With a dielectric-dependent hybrid + spin-orbit coupling, we obtain for β-Al$_{0.5}$Ga$_{1.5}$O$_3$/β-Al$_{1.5}$In$_{0.25}$Ga$_{0.25}$O$_3$, (010) orientation, at the in-plane lattice constant of β-Al$_{1.5}$Ga$_{0.5}$O$_3$ a CBO (β-Al$_{1.5}$In$_{0.25}$Ga$_{0.25}$O$_3$ relative to β-Al$_{0.5}$Ga$_{1.5}$O$_3$) of 0.431 eV, a computed energy gap of β-Al$_{0.5}$Ga$_{1.5}$O$_3$ of 5.74 eV and a computed energy gap of β-Al$_{1.5}$In$_{0.25}$Ga$_{0.25}$O$_3$ of 6.49 eV.